[BLYP] MgZn7S7Te (P1), Sb dopant on a Zn site (site 3 of 7), 1 in every 14 substituted: calculated widest gap near the Fermi level = 1.090 eV, calculated gap between filled and empty levels = 0.000 eV
[HSE] Sr4Ga3Ge (Pmm2), neutral Ga-on-Ge antisite, supercell size: 32 atoms: density of states within about 0.4 eV of the Fermi level = 0.533 states/eV per atom
[HSE] Cu2GeS3 (Imm2), Mn substituting for Ge, 1 in 5: density of states within about 0.4 eV of the Fermi level = 0.176 states/eV per atom, spin polarisation near the Fermi level = 47.12 %, net spin moment of the cell = 3.234 μB, largest spin moment on one atom = 4.168 μB
[r²SCAN] NiAl12 (Im-3), neutral vacancy on the Ni sublattice, Ni-rich limit, 52-atom supercell: defect formation energy = 2.0 eV
[SevenNet-l3i5 (machine-learned potential)] YNiIn2 (Cmcm), Mn dopant on a Ni site, 1 in every 8 substituted: substitution energy = 1.1 eV
[HISS] RbBi2Br7 (P-1), (110) surface, 12.7 Å film: electron affinity = 3.0 eV
[HSE] Mn2Bi3 (R-3c), (0001)-oriented surface, 8.7 Å slab: work function = 3.9 eV
[GGA-PBEsol] BAl4PSb2As2 (Pm): volume = 23 Å³/atom
[GGA-PBEsol] Ag2Cu5 (I4/mmm), (100)-oriented surface, 5.5 Å slab: surface energy = 1.5 J/m2
[r²SCAN] YZrGe (P4/nmm), (100)-oriented surface, 4.1 Å slab: density of states within about 0.2 eV of the Fermi level = 1.644 states/eV per atom
[GGA-PBEsol] Ag14GaSn (Amm2), neutral Ag vacancy (site 5 of 7), 32-atom cell, from the pure elements: defect formation energy = 1.1 eV
[PBEsol+DMFT] NbWS4 (P2/m): largest lasting moment of a d shell in the paramagnet = 0.125 μB, largest instantaneous moment of a d shell = 1.677 μB, mass enhancement of the quasiparticles = 1.044
[r²SCAN] NbRuIr2 (P4/mmm), neutral Nb-on-Ru antisite, supercell size: 32 atoms: density of states within about 0.4 eV of the Fermi level = 0.663 states/eV per atom
[vdW-DF-C09] WMo2Se3Te3, neutral Te-on-Se antisite (next to 3 Mo) in a sheet, 27-atom cell (remark: doubtful): ionization energy = 5.0 eV
[BEEF-vdW] Sn2Ge3SiN8 (Imm2), neutral vacancy on the N sublattice (next to 2 Ge and 2 Sn), 28 atoms per supercell, pure elements as reference (remark: doubtful: it includes the strain energy of another functional's geometry): defect formation energy = 1.1 eV
[r2SCAN+D3(BJ)] Ni3GaTe2 (P63/mmc), two-dimensional (2D) nanosheet, 1-layer: calculated band gap = 0.0 eV
[HSE] ZrSHBr, neutral vacancy on the Zr sublattice in a sheet, 48 atoms per supercell, pure elements as reference (remark: doubtful: it includes the strain energy of another functional's geometry): defect formation energy = 5.8 eV
[HSE] Mg2LaAs2, thin film exposing the (10-11) face, slab thickness of about 10 Å, surface indexed in the ordered cell: density of states within about 0.2 eV of the Fermi level = 0.412 states/eV per atom
[AM05] cubic BaSi2 (remark: doubtful: it includes the strain energy of another functional's geometry): energy of formation = -0.4 eV/atom; vs observed: BaSi2 (Pnma): formation enthalpy -36.6 kcal/mol (298 K)
[M08-HX] Sr8Zn6SF27 (P-6): calculated gap between filled and empty levels = 5.738 eV, largest spin moment on one atom = 0.596 μB
[r2SCAN+SOC] Tl2SeI4 (I4/mmm), (101)-oriented surface, 5.9 Å slab: ionization energy = 5.5 eV
[MS-B86bl] TiCoAs (Pnma): density of states within about 0.4 eV of the Fermi level = 0.500 states/eV per atom
[WC] Cd4OSe3 (Pmn21): calculated band gap = 0.2 eV
[GGA-PBEsol] Ti3Si5C8 (P3m1): shear modulus (Hill average) = 81.77 GPa, Young's modulus (Hill average) = 215.4 GPa, elastic constant C11 = 374.6 GPa, elastic constant C12 = 115.8 GPa